First-principles data

- thin Al2O3 layer, melted and quenched, on top of an fcc-Ir(100) surface, layer atom density 51 per nm², sample mean (N = 2), simulation cell area 118 Å²: DFT (r2SCAN) (remark: a learned potential made the layer) mean Ir-Al bond length between added atoms and substrate 2.84 angstrom, mean Ir-O bond length between added atoms and substrate 2.18 angstrom